First-principles data

## amorphous Al2O3 with 7.2 OH per nm², reaction [C6H6N]* + Mo(C6H6)2 → [C6H6N]Mo(C6H6)* + C6H6 at a full inhibitor layer of aniline (bound by aniline + OH* → C6H6N* + H2O; 4.5 per nm²), 1.11 nm² cell, gas at 10 Pa
transition-state theory on rev-vdW-DF2//r2SCAN+rVV10 results
remark: not checked against measurements; a higher saddle may lie on the way; from a constrained structure, not a true saddle; one patch of a glass that a learned potential made; the slab has a lower form; with estimated vibrations
Arrhenius Ea of the reaction from the adsorbed state at 250 °C: 5.53 eV
log10[k(250 °C)/s⁻¹] for the adsorbed precursor state reacting: -39.8
log10 of the reverse rate constant in s⁻¹ at 250 °C: -16.3